Calculated properties

[PBEsol on HSE06 geometries] wurtzite AlN in P63mc, Ge on Al's site next to Hf on Al's site, charge +1, spin 1/2, about C1 symmetry, nucleus: N with 3 Al at 1.89 to 1.91 Å and 1 Ge at 1.92 Å, 1.92 Å from the atom with the most spin (remark: this charge is never the stable one): isotropic ¹⁴N hyperfine coupling a = 41.0 MHz, axial ¹⁴N hyperfine coupling b (A∥ = a + 2b) = 3.33 MHz, quadrupole coupling eQVzz/h of ¹⁴N = 1.70 MHz, net spin on the atom (in its Voronoi cell) = 0.084 electrons